With HSE06+BSE, we obtain for the sodium lithium gallium fluoride Na2LiGaF6 (Fm-3m) an Eb^exc of the direct-exciton ground state of 2.193 eV, an energy of the first bright exciton of 6.814 eV and a refractive index at λ = 589 nm from the Bethe–Salpeter equation of 1.454.

Calculations on the cesium thallium zirconium bromide CsTlZrBr6 (R3) with mTASK yield a CBM effective mass of 2.02 m_0.